First-principles data

When CoV₆Se₂ in No. 189 is calculated with PBEsol, the density of states N(E) averaged over approximately E_F ± 0.2 eV is 1.096 states/eV per atom, the Hill-averaged shear modulus G_H is 67.73 GPa, the E_Hill is 182.0 GPa, the c11 is 304.5 GPa, the c12 is 156.5 GPa and the c13 is 141.2 GPa. We ran optB88-vdW on NbSi₃C₄ in No. 8 and found that its density of states N(E) averaged over approximately E_F ± 0.2 eV is 0.359 states/eV per atom. We ran HSE12s on fcc Al (+2.25% shear strain between [001] and [110]) and found that its density of states N(E) averaged over approximately E_F ± 0.2 eV is 0.348 states/eV per atom and its ⟨v_F⟩ is 15.88 10⁵ m/s. When Cu₂GeTe₃ in No. 44 is calculated with PBEsol, the density of states N(E) averaged over approximately E_F ± 0.2 eV is 0.176 states/eV per atom.